| compound | space group | system | theory | result |
|---|---|---|---|---|
| LaSeCl | Pnma | (100) surface, 7.5 Å film | hybrid DFT (HSE06) | mean nearest-neighbour distance 2.947 Å; height difference between the highest and lowest nuclei in the film 6.524 Å; minimum nearest-neighbour distance 2.881 Å |
| Ba2SnTe3 | C2/c | (001) surface, 13.6 Å film | hybrid DFT (HSE06) | mean nearest-neighbour distance 3.134 Å; height difference between the highest and lowest nuclei in the film 12.16 Å; minimum nearest-neighbour distance 2.927 Å |
| LaPt2Zn2 intermetallic | I4/mmm | (100)-oriented surface, thickness t = 8.0 Å | DFT (r2SCAN) | mean nearest-neighbour distance 2.638 Å; height difference between the highest and lowest nuclei in the film 6.008 Å; minimum nearest-neighbour distance 2.533 Å |
| Nb5Al intermetallic | Cmmm | (010)-oriented surface, thickness t = 20.4 Å | DFT (r2SCAN) | mean nearest-neighbour distance 2.793 Å; height difference between the highest and lowest nuclei in the film 18.12 Å; minimum nearest-neighbour distance 2.715 Å |
| zirconium niobium carbide Zr2Nb2C3 | C2/m | (001)-oriented surface, thickness t = 10.7 Å | DFT (r2SCAN) | mean nearest-neighbour distance 2.164 Å; height difference between the highest and lowest nuclei in the film 8.950 Å; minimum nearest-neighbour distance 2.028 Å |
| Nb6NiCu intermetallic | I4/mmm | (100)-oriented surface, thickness t = 11.6 Å | DFT (r2SCAN) | mean nearest-neighbour distance 2.685 Å; height difference between the highest and lowest nuclei in the film 9.368 Å; minimum nearest-neighbour distance 2.522 Å |
| Ti3Pd4In2 intermetallic | P-3m1 | (10-10)-oriented surface, thickness t = 11.5 Å | DFT (r2SCAN) | mean nearest-neighbour distance 2.670 Å; height difference between the highest and lowest nuclei in the film 10.35 Å; minimum nearest-neighbour distance 2.591 Å |
| Fe2NiGa inverse Heusler alloy | - | (110)-oriented surface, thickness t = 6.0 Å | DFT (r2SCAN) | mean nearest-neighbour distance 2.435 Å; height difference between the highest and lowest nuclei in the film 4.326 Å; minimum nearest-neighbour distance 2.398 Å |
| Ta3Mo2Rh intermetallic | - | (010) thin film, ~13 Å thick ({110} of the parent cubic lattice), outermost Mo replaced by Cr | DFT (PBEsol) | mean nearest-neighbour distance 2.650 Å; geometric thickness (center to center of the outermost atoms) 10.98 Å; shortest interatomic distance between a substituted site and the remainder of the film 2.540 Å |
| platinum silver telluride Pt2AgTe3 | P-3m1 | (0001)-oriented surface, thickness t = 5.2 Å | DFT (r2SCAN) | mean nearest-neighbour distance 2.661 Å; height difference between the highest and lowest nuclei in the film 2.880 Å; minimum nearest-neighbour distance 2.647 Å |
| Ti2GaC MAX phase | - | (11-20)-oriented surface, thickness t = 6.1 Å | DFT (r2SCAN) | mean nearest-neighbour distance 2.182 Å; height difference between the highest and lowest nuclei in the film 4.444 Å; minimum nearest-neighbour distance 1.993 Å |
| BaSrRhGe | R3m | (11-20) surface, 4.3 Å film | DFT (r2SCAN) | mean nearest-neighbour distance 2.680 Å; height difference between the highest and lowest nuclei in the film 2.717 Å; minimum nearest-neighbour distance 2.374 Å |
| ScZrBi intermetallic | - | (001) thin film, ca. 8 Å thick, in the ordered crystal's own setting, outermost Sc sites occupied by Lu | DFT (PBEsol) | mean nearest-neighbour distance 2.989 Å; geometric thickness (center to center of the outermost atoms) 4.967 Å; shortest interatomic distance between a substituted site and the remainder of the film 2.989 Å |
| CsCaMnCl6 | C2 | (100) surface, 6.9 Å film | hybrid DFT (HSE06) | mean nearest-neighbour distance 2.462 Å; height difference between the highest and lowest nuclei in the film 6.504 Å; minimum nearest-neighbour distance 2.215 Å |
| Co4Ni intermetallic | - | (110) thin film, ~8 Å thick ({210} of the parent cubic lattice), outermost Co replaced by Cu | DFT (PBEsol) | mean nearest-neighbour distance 2.381 Å; geometric thickness (center to center of the outermost atoms) 6.907 Å; shortest interatomic distance between a substituted site and the remainder of the film 2.421 Å |
| beryllium tin antimonide BeSnSb2 | - | (110) thin film, ca. 11 Å thick, in the ordered crystal's own setting, outermost Sb sites occupied by As | DFT (PBEsol) | mean nearest-neighbour distance 2.437 Å; geometric thickness (center to center of the outermost atoms) 8.608 Å; shortest interatomic distance between a substituted site and the remainder of the film 2.258 Å |
| MgSnPAs | Cc | (010)-oriented surface, thickness t = 4.2 Å | hybrid DFT (HSE06) | mean nearest-neighbour distance 2.448 Å; height difference between the highest and lowest nuclei in the film 2.757 Å; minimum nearest-neighbour distance 2.392 Å |
| zirconium cobalt sulfide Zr2CoS4 | Cm | (010)-oriented surface, thickness t = 3.6 Å | DFT (PBEsol) | mean nearest-neighbour distance 2.279 Å; height difference between the highest and lowest nuclei in the film 3.942 Å; minimum nearest-neighbour distance 2.159 Å |
| Ta2Co2Al intermetallic | P4/mbm | (100)-oriented surface, thickness t = 10.2 Å | DFT (r2SCAN) | mean nearest-neighbour distance 2.491 Å; height difference between the highest and lowest nuclei in the film 8.750 Å; minimum nearest-neighbour distance 2.409 Å |
| Pt5Ni4 intermetallic | I4/mmm | (110)-oriented surface, thickness t = 5.7 Å | DFT (r2SCAN) | mean nearest-neighbour distance 2.587 Å; height difference between the highest and lowest nuclei in the film 3.661 Å; minimum nearest-neighbour distance 2.554 Å |
| RuRh2Pd intermetallic | R-3m | (11-20)-oriented surface, thickness t = 8.0 Å | DFT (r2SCAN) | mean nearest-neighbour distance 2.579 Å; height difference between the highest and lowest nuclei in the film 6.827 Å; minimum nearest-neighbour distance 2.499 Å |
| IrRhIn2 intermetallic | Fm-3m | (110)-oriented surface, thickness t = 11.3 Å | DFT (r2SCAN) | mean nearest-neighbour distance 2.730 Å; height difference between the highest and lowest nuclei in the film 9.475 Å; minimum nearest-neighbour distance 2.663 Å |
| CdTe | Pbca | (010) surface, 4.6 Å film | hybrid DFT (HSE06) | mean nearest-neighbour distance 2.763 Å; height difference between the highest and lowest nuclei in the film 2.562 Å; minimum nearest-neighbour distance 2.763 Å |
| Mg2Pt intermetallic | I4/mcm | (101)-oriented surface, thickness t = 18.9 Å | DFT (r2SCAN) | mean nearest-neighbour distance 2.669 Å; height difference between the highest and lowest nuclei in the film 17.34 Å; minimum nearest-neighbour distance 2.579 Å |